r2SCAN meta-GGA gives the PdLiH₃(211) surface (Pm3̄m) a surface energy of 0.80 J/m2.
r2SCAN meta-GGA gives the Al₃Ca₃SbSi₂O₁₄(112̄1) surface (P321) (remark: may be polar) a surface energy of 1.37 J/m2.
r2SCAN meta-GGA predicts that the (112) surface of Y4Al4O11 (P1) (remark: may be polar) has a surface energy of 1.57 J/m2.
r2SCAN meta-GGA predicts that the (100) surface of CaCu3Pt4O12 (Im-3) has a surface energy of 1.34 J/m2.
r2SCAN meta-GGA gives the Heusler MnCo₂Sb(311) surface (Fm3̄m) a surface energy of 1.86 J/m2.
r2SCAN meta-GGA gives the (10-14) surface of BaSrO2 (R-3m) a surface energy of 0.47 J/m2.
r2SCAN meta-GGA gives the cubic perovskite NbSrO₃(210) surface (Pm3̄m) a surface energy of 1.41 J/m2.
r2SCAN meta-GGA gives the MnAg₆F₁₂(0001) surface (R3̄) a surface energy of 0.23 J/m2.
r2SCAN meta-GGA predicts that the ZrCaSi₂O₇(201̄) surface (C2) (remark: may be polar) has a surface energy of 1.81 J/m2.
r2SCAN meta-GGA predicts that the V₂TiC₃(101̄) surface (C2/m) has a surface energy of 1.48 J/m2.
r2SCAN meta-GGA gives the ZnCa₂Ge₃(101̄4) surface (P6₃/mmc) a surface energy of 0.80 J/m2.
r2SCAN meta-GGA gives the Fe₁₁MoY(130) surface (Imm2) a surface energy of 2.31 J/m2.
r2SCAN meta-GGA predicts that the Al₂Ag₉Ca(210) surface (I4₁/amd) has a surface energy of 0.90 J/m2.
r2SCAN meta-GGA predicts that the InSr₃P₃(102) surface (Pnma) (remark: perhaps lowered by a distortion) has a surface energy of 0.67 J/m2.
r2SCAN meta-GGA predicts that the Al₈Fe₄Sc(211) surface (I4/mmm) has a surface energy of 1.96 J/m2.
r2SCAN meta-GGA gives the (210) surface of Fe5Co4 (I4/mmm) a surface energy of 2.84 J/m2.
r2SCAN meta-GGA gives the ScAsO₃(112̄0) surface (R3m) a surface energy of 1.05 J/m2.
r2SCAN+rVV10 predicts that the InZn₂LiSe₄(110) surface (I4̄2m) has a surface energy of 0.55 J/m2.
r2SCAN meta-GGA gives the ω-Zr(213̄0) surface (P6/mmm) a surface energy of 1.96 J/m2. As measured, Zr (α (hcp), P63/mmc) has a mean surface energy of 1.9 J/m².
DFT (PBEsol) gives the Al₃NiZr₂(112̄0) surface (R3̄m) (no spin) a surface energy of 2.03 J/m2.
r2SCAN meta-GGA gives the Rh₄Ca₃Ge₁₃(210) surface (Pm3̄n) (remark: perhaps lowered by a distortion) a surface energy of 0.88 J/m2.
r2SCAN meta-GGA gives the V₂HoCaO₆(111) surface (Pc) a surface energy of 1.36 J/m2.
r2SCAN meta-GGA gives the MoThC₂(112) surface (Pnma) a surface energy of 1.87 J/m2.
r2SCAN meta-GGA predicts that the Bi₂Te₃O₁₀(311̄) surface (C2/c) (remark: perhaps lowered by a distortion) has a surface energy of 0.32 J/m2.